Calculated properties

non-crystalline In–Ga–Zn oxide with [In]:[Ga]:[Zn] = 5:1:3, O atom (bonded to 3 In and 1 Zn; 2.75 Å from the defect) at an O vacancy holding one H (charge -1; as H on metal; the missing O was bonded to 3 In and 1 Zn; nearest metals In at 1.7 Å, Zn at 2.1 Å, In at 2.5 Å, In at 2.6 Å and In at 3.4 Å) by r2SCAN meta-GGA (remark: not checked against measurements; a learned potential made the glass; it may ionize in a larger cell; metals trap two of the electrons, and in HSE06 such forms are almost never as stable as charge +1; without the cell's charged background, about 0.2 eV higher per unit of positive charge; with the core hole its sign may differ) → initial-state ΔBE(O 1s) vs. the O mean in the defect-free film -0.17 eV, initial-state O 1s core-level binding energy shift relative to the same atom in the defect-free structure -0.22 eV
surface step CH3C* + O* → CH2C* + OH* on the (111) face of molybdenum by optB88-vdW//rev-vdW-DF2 (remark: the same calculation in rev-vdW-DF2 missed its lab check) → E_act vs. separately adsorbed reactants 0.97 eV
H⁻ formation from gaseous SiHCl3 by electron-induced ion-pair dissociation, leaving SiCl3⁺ by CCSD(T)//ωB97X-D3(BJ) (remark: not checked against measurements) → thermodynamic threshold energy at 0 K 11.05 eV
aqueous-phase reaction of OH⁻ with SiH2F-SiH3 (Si cluster model) that breaks the Si-Si bond, 3 further explicit waters, etchant at 1 mol/L, an alternative to the lowest path found, associative path by r2SCAN-D4/SMD//B3LYP-D4 (remark: this method missed its lab check; rough, as a constrained structure stands in for a saddle) → Δ‡G at 25 °C (greatest increase from the reactants or any preceding local minimum) 35.1 kJ mol⁻¹
amorphous In-Ga-Zn oxide (In:Ga:Zn = 3:1:1), O vacancy holding one H (charge 0; as H on metal; the missing O was bonded to 2 In, 1 Ga and 1 Zn; nearest metals In at 2.0 Å, In at 2.1 Å, In at 2.5 Å, Zn at 2.6 Å and Ga at 3.2 Å) by HSE06 on r2SCAN geometries (remark: not checked against measurements; a learned potential made the glass; this form is never the stable one in HSE06) → standard deviation σ of the entire In, Ga and H hyperfine pattern in ESR 295.2 mT, second-moment width √M2 of the full In, Ga and H ESR hyperfine envelope omitting the nucleus with the largest share of M2 144.4 mT, spin-density participation ratio normalised to a cell of about 170 atoms 0.047
amorphous In-Ga oxide (In:Ga = 3:1), In atom (with a share of the trapped electrons; neighbours O at 2.09, 2.10, 2.13 and 2.37 Å; nearest metal In at 2.98 Å; 3.73 Å from the defect) at interstitial H (charge -1; as a hydroxyl; nearest metals In at 2.6 Å, In at 2.8 Å, In at 2.8 Å, In at 2.9 Å and Ga at 3.0 Å) by HSE06 ΔSCF on r2SCAN geometries (remark: not checked against measurements; a learned potential made the glass; the structure isn't a minimum in HSE06; it may ionize in a larger cell; metals trap two of the electrons, and in HSE06 such forms are almost never as stable as charge +1; includes a lasting rearrangement of the glass; without the cell's charged background, about 0.2 eV higher per unit of positive charge) → In 3d core-level binding energy shift relative to the In average in the defect-free film -0.18 eV
near-interface N vacancy in Si2N2O/Si(001), 0.7 Å into the amorphous Si2N2O from interface 2, at a site bonded to 3 Si by HSE06 hybrid DFT (remark: one site in one model; a metastable level; the defect moves or rebonds away from this site; this method missed its lab check) → vertical transition level relative to the Si valence band maximum, q = -1 → 0 0.69 eV, Franck-Condon relaxation energy in charge state 0 after the vertical transition from -1 0.32 eV, ΔQ = (Σ mi ΔR_i²)^½ between charge states 0 and -1 2.4 amu^½ Å
bare Ru(0001), reaction RuO4 → RuO3* + O*, 1.01 nm² cell, gas at 10 Pa by transition-state theory on rev-vdW-DF2//r2SCAN+rVV10 (remark: this method missed its lab check on sticking probabilities; a higher saddle may lie on the way; a lower, reacted state exists; other bonds change too; the path was followed in a higher electronic state) → log10 γ (γ = reaction probability per collision) at 250 °C 0.0
surface reaction Al(CH2CHCH2)I2_ads → Al(CH2CHCH2)I_ads + I_ads on IrAl(110), Al/Ir termination by rev-vdW-DF2 → Al–I distance in the transition state, breaking bond 3.59 Å, modulus of the imaginary harmonic frequency of the transition structure on a rigid slab 28 cm^-1, transition-state net Bader charge of the adsorbate 0.25 e, ΔZPE‡ (forward) 0.00 eV
pristine (111) face of Cu2O, ordered monolayer of the sulfonic acid C10H5F17O3S (R-SO3H → RSO3* + H*, R = 1H,1H,2H,2H-perfluorodecyl, H* on a surface anion) by optB88-vdW on rev-vdW-DF2 geometries (remark: this kind of calculation missed its lab check; a non-stoichiometric surface may be more stable; at one density or more, includes a rearrangement of the surface) → optimal packing density among 1.61, 2.15 and 3.23 (lowest energy per molecule) 3.23 molecules/nm²
e + HfF(OH)3 → OH + HfF(OH)2+ + 2e (dissociative ionization, gas phase) by B2GP-PLYP-D3(BJ)//ωB97X-D3(BJ) (remark: not checked against measurements) → thermodynamic threshold energy at 0 K 12.62 eV
reaction Rh(C2H4)2Cp(g) + Al(N(CH3)2)3(g) → RhAl(s) + CpH(g) + 2 CH3NCH2(g) + 2 C2H4(g) + HCN(g) + H2(g) + CH4(g) by optB88-vdW//rev-vdW-DF2 (remark: this method missed its lab check, putting depositions too far uphill) → reaction energy without zero-point or thermal corrections 2.66 eV, ΔrG at 200 °C, pi = 1 bar for every gas -2.32 eV, ΔrG at 300 °C, pi = 1 bar for every gas -3.22 eV, ΔrG at 400 °C, pi = 1 bar for every gas -4.12 eV
Zr5Sb4 [P63/mcm], r2SCAN structure by PBEsol + Boltzmann transport with a constant mean free path (remark: not checked against measurements) → transverse orbital magnetoresistance Δρ/ρ at Bλ = 100 T nm (averaged over three axes) 4.4 %, transverse orbital magnetoresistance Δρ/ρ at Bλ = 1000 T nm (averaged over three axes) 69 %, orbital Δρ/ρ (B ∥ I, three-axis average, Bℓ = 100 T nm) 2.3 %, orbital Δρ/ρ (B ∥ I, three-axis average, Bℓ = 1000 T nm) 27 %
gaseous Nb(SiF2I)I4 by ωB97X-D3(BJ) → magnitude of the dipole moment 1.03 D
dimerized Si0.5Ge0.5(100)-(2×1) with all dimer atoms singly capped by hydrogen, etch step (*Ge)2(*GeH)SiH + HF(g) → (*Ge)(*GeH)SiHF + *GeH (HF breaking the Si-Ge back bond), at the Si that starts bonded to H at 1.49, Ge at 2.38, Ge at 2.39 and Ge at 2.45 Å, whose 2.39 Å bond breaks, 1.22 nm² cell by RPBE//r2SCAN+rVV10 (remark: r2SCAN+rVV10 missed its lab check on barriers; one random arrangement of the alloy) → forward barrier from the adsorbed state 1.57 eV, barrier height relative to the separated reactants 1.60 eV, back-reaction barrier 1.71 eV, overall energy barrier (largest rise from any state to a later one) 1.60 eV
AlN(10-10), with one NH2 on each top Al and one H on each top N, Al atom (in C3H9AlNO; bonded to O and N, and to 2 N of the surface) of the adsorbed product of the step N-AlMe(OiPr)* + NH3 → N-Al(NH2)(OiPr)* + CH4 (earlier: AlMe2(OiPr) monomer binds at N-H and loses Me as CH4), coverage 1.08 per nm² by PBEsol ΔSCF on r2SCAN+rVV10 geometries (remark: its lab check passed, but had no case like this; its calibration, in a metal, may not carry over; the product may have lower forms) → BE(Al 2p3/2) relative to E_vac of the surface prior to adsorption (single-line experimental calibration) 77.50 eV
TaC [Fm-3m], in tension along [100], other stresses relaxed by DFT (PBEsol) (remark: not checked against measurements; in r2SCAN an instability sets in before the peak) → engineering strain corresponding to the ideal tensile strength 15 %
low-density amorphous structure of InGaZnO4 at 5.53 grams per cubic centimetre, Zn atom (bonded to 4 O; 3.88 Å from the defect) at interstitial H (charge +1; as a hydroxyl; nearest metals In at 2.6 Å, In at 2.7 Å, Zn at 2.8 Å, Zn at 3.0 Å and In at 3.1 Å) by LAK on r2SCAN geometries (remark: such values missed their lab check; a learned potential made the glass) → ⁶⁷Zn quadrupolar coupling constant C_Q 22.7 MHz
N2 on fluorinated wurtzite ZnO(10-10) with 11.9 F/nm², coverage 0.75 per nm², intact by r2SCAN+rVV10 (remark: the surface is metastable, as it has a lower form) → net charge of the adsorbed species by Bader partitioning 0.01 e, vacuum energy level shift on adsorption -0.08 eV
α-quartz SiO2, oxygen divacancy, in its lowest form at each charge by HSE06 hybrid DFT (remark: the supercell may bias an open shell's anisotropy; not checked against measurements) → algebraically smallest eigenvalue of Pij, the elastic dipole tensor, in the -1 charge state with EF at the valence-band edge (positive if the crystal expands) -6.0 eV, middle of the three eigenvalues of the elastic dipole P, charge state q = -1, Fermi level pinned at the VBM, P > 0 for expansion -2.0 eV, maximum eigenvalue of the elastic dipole tensor Pij for q = -1 and EF = E_VBM (positive = expansive) 0.1 eV
CoW2B2 [Immm], r2SCAN structure, axes a < b < c by r2SCAN+SOC + Boltzmann transport with a constant relaxation time (remark: the same calculation in r2SCAN missed its lab check on Hall coefficients for a constant mean free path; the mean Hall coefficient's sign depends on the scattering that is assumed) → ordinary low-field Hall coefficient RH for B ∥ a at 295 K (negative for electrons) 0.652 ×10⁻¹⁰ m³/C, ordinary low-field Hall coefficient RH for B ∥ b at 295 K (negative for electrons) -2.71 ×10⁻¹⁰ m³/C, low-field ordinary RH (295 K, H ∥ c) 0.481 ×10⁻¹⁰ m³/C, ordinary RH at 295 K (low-field limit, directional average, negative if electron-like) -0.524 ×10⁻¹⁰ m³/C
clean Cu(111) single-crystal surface, ordered monolayer of the carboxylic acid C13H10O2 (R-COOH → RCOO* + ½ H2, R = biphenyl-4-yl) by rev-vdW-DF2 (remark: not checked against measurements; a small difference, which magnifies errors) → reaction energy per additional molecule as coverage goes from 3.64 to 4.55 nm⁻² (negative if favourable) -1.6 eV, reaction energy per additional molecule as coverage goes from 4.55 to 5.21 nm⁻² (negative if favourable) -0.1 eV
layered hexagonal (held flat) GaN with B on 4.17% of the cation sites, stress-free, one quasi-random Ga46B2N48 cell by HSE06 on r2SCAN+rVV10 geometries (remark: not checked against measurements) → ΔEv relative to wurtzite (anion alignment) 0.30 eV, ΔEc relative to wurtzite (anion-aligned) -0.13 eV
ligand exchange [Ti(OH)4(H2O)2] + C3H7NO2 → [Ti(C3H6NO2)(OH)3(H2O)] + 2 H2O in water, ligand, in any protonation state: L-alaninate by ωB97M-V/SMD//B3LYP-D4 with 12 explicit outer waters (remark: not checked against measurements, and ωB97M-V/SMD's mean absolute error on binding constants is 1.8 log units) → log10 equilibrium constant (25 °C) 5.6, ΔG° of reaction at 25 °C -32.2 kJ mol⁻¹
elementary step *C2H2 → *CHC + *H on the Ni/Si-terminated (010) facet of NiSi in the cell setting with b < a < c by optB88-vdW//rev-vdW-DF2 (remark: not checked against measurements) → energy of reaction with all species adsorbed separately 0.65 eV
the gas-phase silylation Si(OCH3)4 + SiH4 → CH3OSi(OCH3)(SiH3)OCH3 + CH3OH by r2SCAN-D4//ωB97X-D3(BJ) (remark: not checked against measurements) → ΔH‡(298 K) relative to separated reactants on the singlet surface 240.2 kJ mol⁻¹
gaseous TiCl3(NHMe)⁺, doublet, cation of: trichloro(methylamido)titanium by ωB97X-D3(BJ) (remark: the ion is at best metastable) → ZPE correction 1.553 eV
gas-phase ligand exchange MoH2Cp2 + Zn(C2H5)2 → MoH(C2H5)Cp2 + ZnH(C2H5) by ωB97M-V//ωB97X-D3(BJ) (remark: not checked against measurements) → molar reaction enthalpy ΔrH at T = 298 K 46.0 kJ mol⁻¹, reaction free energy ΔG at 100 °C and 1 bar 53.5 kJ mol⁻¹, reaction free energy ΔG at 200 °C and 1 bar 54.7 kJ mol⁻¹, reaction free energy ΔG at 300 °C and 1 bar 55.8 kJ mol⁻¹, reaction free energy ΔG at 400 °C and 1 bar 56.7 kJ mol⁻¹
Ga2Hf [I4_1/amd], r2SCAN structure by LAK + Boltzmann transport with a constant mean free path (remark: not checked against measurements) → transverse orbital magnetoresistance Δρ/ρ at Bλ = 100 T nm (averaged over three axes) 3.1 %, transverse orbital magnetoresistance Δρ/ρ at Bλ = 1000 T nm (averaged over three axes) 57 %, orbital Δρ/ρ (B ∥ I, three-axis average, Bℓ = 100 T nm) 1.5 %, orbital Δρ/ρ (B ∥ I, three-axis average, Bℓ = 1000 T nm) 25 %
β-Si3N4 [P6_3/m], Si antisite on the N site, on the N site with 3 Si neighbours at a mean 1.73 Å, net spin 0 μB at charge +1 and 1 μB at charge 0 by HSE06 hybrid DFT (remark: one charge is never the lowest (negative U); other motions may carry the capture; such barriers missed their lab check, and real ones can be far lower) → Eb (Marcus), hole capture, q = 0 1.03 eV
anatase TiO2 with 1 Al for Ti and 1 interstitial H in 8 formula units, lowest arrangement found, stress-free, space group P1, the ideal anatase cell's axes a ≤ b by r2SCAN+rVV10 (remark: this method missed its lab check) → frequency of the soft mode polarized along a 202 cm^-1, soft phonon frequency for polarization along b 154 cm^-1, c-axis soft-mode frequency 352 cm^-1, soft-mode fraction of the ionic dielectric constant along a 0.18, soft-mode fraction of the ionic dielectric constant along b 0.16, fractional soft-mode contribution to ε_ion along c 0.31
Ir(111) surface with a 1/4 ML (2×2) oxygen overlayer in fcc hollow sites, Cl atom (bonded to Ti, and to Ir of the surface; one of 2 alike) of intact adsorbed TiCl4, coverage 0.98 per nm² by PBEsol ΔSCF on r2SCAN+rVV10 geometries (remark: not checked against measurements) → BE(Cl 2p3/2) + Φ(adsorbate-free surface) − BE(Cl 2p3/2, Cl bonded to Ti in TiCl4 gas) -2.11 eV